We ran r²SCAN on the (130) facet of Pt3P2 in Pccn, #56 and found that its work function is 5.0 eV. We ran GGA-PBE on the (111) facet of ThNi in Pnma, #62 (non-spin-polarized) and found that its work function is 3.6 eV. When the (0001) facet of TlSn2As2 in R-3m, #166 is calculated with r2SCAN+rVV10, the work function is 3.7 eV. When the (001) surface of Nb2GeSiSb2 in P-4m2 is calculated with r2SCAN+rVV10, the work function is 5.0 eV.